Calculated properties

We ran r2SCAN+rVV10 on a (2 1 1)-oriented CdTe<sub>3</sub> surface (space group Im-3m, no. 229) and found that its surface energy is 0.35 J/m².
We ran HSE on ordered Ge<sub>0.625</sub>Si<sub>0.375</sub> (space group P6<sub>3</sub>mc, no. 186) and found that its formation energy is 0.03 eV per atom.
When TiNb<sub>2</sub>O<sub>3</sub> (space group P4/mmm, no. 123) is calculated with r2SCAN+U, the calculated band gap is 0.00 eV.
When PbNb2O6 (space group C2/c) is calculated with r²SCAN, the density is 6.83 g/cm³, the energy above competing phases is -16 meV/atom and the cohesive energy is 6.24 eV/atom. When PbNb2O6 (phase not stated) is measured, the density is 6.6 g/cm³ (298 K).
We ran r²SCAN on LaZr<sub>6</sub>Ni<sub>7</sub>In<sub>3</sub>Bi<sub>4</sub> (space group R3, no. 146) and found that its volume is 20.4 Å³ per atom.
We ran r2SCAN+rVV10 on a (1 1 0)-oriented Cs<sub>2</sub>Si<sub>2</sub>Te<sub>2</sub>S<sub>3</sub> surface (space group P2<sub>1</sub>3, no. 198) and found that its surface energy is 0.20 J/m².
We ran r²SCAN on CaZn<sub>2</sub> (space group P6<sub>3</sub>/mmc, no. 194) and found that its density is 4.86 g/cm³, its energy above competing phases is 20 meV/atom, its cohesive energy is 1.98 eV/atom and its states at Fermi level is 0.45 per eV per atom.
When Sc<sub>4</sub>Si<sub>7</sub> (space group Pmm2, no. 25) is calculated with GGA-PBEsol, the volume is 16.4 Å³ per atom.
We ran r2SCAN+D4 on TeSeO<sub>4</sub> (space group P4<sub>2</sub>/n, no. 86) and found that its net magnetic moment is 0.00 μB per atom.
We ran Meep, on r2SCAN+rVV10 with the gap of HSE06 on Li<sub>3</sub>Pb<sub>2</sub>Lu<sub>3</sub>Te<sub>8</sub> (space group P2/m, no. 10) and found that its wire-grid extinction ratio at 248 nm is 34.8 dB and its wire-grid transmittance at 248 nm is 44 %.
We ran r²SCAN on V<sub>6</sub>ReFe<sub>3</sub> (space group R-3m, no. 166) and found that its shear modulus is 81 GPa and its Young's modulus is 211 GPa.
We ran an optimally tuned hybrid with spin-orbit coupling on MoSb<sub>2</sub>O<sub>6</sub> (space group P-1, no. 2) and found that its calculated band gap is 2.62 eV.
We ran r²SCAN on Sc<sub>2</sub>Al<sub>4</sub>WO<sub>12</sub> (space group R-3, no. 148) and found that its formation energy is -3.20 eV per atom.
We ran HSE on CdIn2GeN4 (space group I-42m) (carriers: holes) and found that its least vertical distance from the holes' band to the next, near its edge, in HSE06 is 0.10 eV.
We ran r²SCAN on a (1 1 1)-oriented Ru<sub>3</sub>Sn<sub>4</sub>Sb<sub>3</sub> surface (space group Im-3m, no. 229) and found that its work function is 4.33 eV.
We ran r²SCAN on a (1 1 0)-oriented Lu<sub>2</sub>ZrN<sub>3</sub> surface (space group I4/mmm, no. 139) and found that its work function is 1.89 eV.
When Ag4ZnP12 (space group P21) is calculated with r²SCAN, the formation energy is -0.08 eV per atom.
We ran r²SCAN on Heusler ScNi<sub>2</sub>Sn and found that its formation energy is -0.53 eV per atom.
We ran Boltzmann equation in r2SCAN+rVV10 on TlTaS<sub>3</sub> (space group Pnma, no. 62) (temperature: 300) and found that its mean lattice thermal conductivity at 300 K by the Boltzmann equation in r2SCAN is 1.47 W/(m K), its lattice thermal conductivity in its worst direction at 300 K by the Boltzmann equation in r2SCAN is 0.55 W/(m K), its ratio of the best direction's lattice thermal conductivity to the worst's at 300 K by the Boltzmann equation in r2SCAN is 5.87, its mean width of the phonons, as a share of their frequency, at 300 K by the Boltzmann equation in r2SCAN is 5.38 % and its share of the lattice thermal conductivity that is tunnelling between modes at 300 K by the Boltzmann equation in r2SCAN is 14.82 %.
We ran HSEsol on RhSiTe (space group P2<sub>1</sub>/c, no. 14) and found that its formation energy is -0.75 eV per atom.
We ran r²SCAN on Fe<sub>5</sub>Co<sub>2</sub>Sn (space group R-3m, no. 166) and found that its volume is 12.4 Å³ per atom.
We ran r²SCAN on a (2 0 1)-oriented Ti<sub>2</sub>V<sub>2</sub>C<sub>3</sub> surface (space group Cmmm, no. 65) and found that its work function is 4.18 eV.
We ran r²SCAN on GaN (space group R3m) and found that its shear modulus is 114 GPa and its Young's modulus is 286 GPa. Measurements on GaN (P63mc) find a Young's modulus of 295 GPa (nanoindentation). Measurements on GaN (hexagonal, P63mc) find a shear modulus of 121 GPa (Voigt average of measured single-crystal stiffnesses).
When the (211) surface of CaMg8Ag4 (space group I4/mmm) is calculated with r²SCAN, the surface energy is 0.90 J/m².
We ran r²SCAN on Sr<sub>2</sub>CaTi<sub>3</sub>Pd<sub>6</sub>Sb<sub>6</sub> (space group P-3m1, no. 164) and found that its density is 7.26 g/cm³, its energy above competing phases is 12 meV/atom, its cohesive energy is 4.13 eV/atom and its states at Fermi level is 0.38 per eV per atom.
When Al<sub>2</sub>VS<sub>4</sub> (space group P-3m1, no. 164) is calculated with r2SCAN+rVV10, the bulk modulus is 43 GPa.
When SrYAlTe4 (space group Pnma) (temperature: 300) is calculated with Boltzmann equation in PET-MAD, on a structure that the potential relaxed and DFT didn't, the share of the lattice thermal conductivity that is tunnelling between modes at 300 K by the Boltzmann equation in a learned potential is 9.33 %, the share of the heat-carrying phonons' scattering that is by four-phonon collisions at 300 K by the Boltzmann equation in a learned potential is 11.7 %, the free path beyond which half of the heat is carried at 300 K by the Boltzmann equation in a learned potential is 25.0 nm, the lattice thermal conductivity along a at 300 K by the Boltzmann equation in a learned potential is 0.95 W/(m K), the lattice thermal conductivity along b at 300 K by the Boltzmann equation in a learned potential is 1.36 W/(m K) and the lattice thermal conductivity along c at 300 K by the Boltzmann equation in a learned potential is 1.72 W/(m K).
We ran Boltzmann equation in PET-MAD, on a structure that the potential relaxed and DFT didn't on KTlGeTe<sub>3</sub> (space group Pnma, no. 62) (temperature: 300) and found that its share of the lattice thermal conductivity that is tunnelling between modes at 300 K by the Boltzmann equation in a learned potential is 35.80 %, its share of the heat-carrying phonons' scattering that is by four-phonon collisions at 300 K by the Boltzmann equation in a learned potential is 14.2 %, its free path beyond which half of the heat is carried at 300 K by the Boltzmann equation in a learned potential is 15.0 nm, its lattice thermal conductivity along a at 300 K by the Boltzmann equation in a learned potential is 0.28 W/(m K), its lattice thermal conductivity along b at 300 K by the Boltzmann equation in a learned potential is 0.27 W/(m K) and its lattice thermal conductivity along c at 300 K by the Boltzmann equation in a learned potential is 0.22 W/(m K).
We ran r2SCAN+rVV10 on Sc<sub>3</sub>IrO<sub>6</sub> (space group R-3, no. 148) and found that its volume is 11.6 Å³ per atom.
When a (2 1 1)-oriented ThIrSb<sub>3</sub> surface (space group Pbcm, no. 57) is calculated with r²SCAN, the surface energy is 0.89 J/m².
We ran r²SCAN on Na<sub>2</sub>TaWO<sub>6</sub> (space group R-3, no. 148) and found that its net magnetic moment is 0.00 μB per atom.
When MgTiN<sub>2</sub> (space group I-42d, no. 122) is calculated with HSE, the calculated band gap is 3.31 eV.